{"formula": "monoclinic hafnium platinum selenide HfPtSe4", "sg": "P2/m", "xc": "rev-vdW-DF2", "average volume per atom [Å³/atom]": 23.2}